At the HSE06 level, PtPbPO6 (P312, trigonal) shows a near-Fermi-level density of states (DOS, window half-width ≈ 0.2 eV) of 0.303 states/eV per atom, a G_VRH of 68.90 GPa, a VRH-averaged elastic modulus E of 178.0 GPa, an elastic stiffness coefficient c11 of 328.2 GPa, an elastic stiffness coefficient c12 of 160.4 GPa and an elastic stiffness coefficient c13 of 77.53 GPa.